{"formula": "Zn7S6Te", "sg": "R3m", "case": "neutral S vacancy (site 3 of 6), 42-atom cell", "xc": "HSE06", "theoretical widest gap near the Fermi level [eV]": 0.920, "theoretical gap between filled and empty levels [eV]": 0.920}